{"compound": "amorphous InGaZnO₄ generated with a cooling rate of 3 K/ps", "system": "Zn atom (bonded to 4 O; 3.51 Å from the defect) at an O vacancy holding one H (charge +1; as H on metal; the missing O was bonded to 1 Ga and 3 Zn; nearest metals Ga at 1.8 Å, Zn at 1.9 Å, Zn at 2.9 Å, Zn at 3.1 Å and Ga at 3.3 Å)", "method": "r²SCAN", "remark": "such values missed their lab check; a learned potential made the glass; includes a lasting rearrangement of the glass; the sign means little, as η is near 1", "electric quadrupole interaction constant C_Q(⁶⁷Zn) [MHz]": 16.5, "η_Q": 0.90}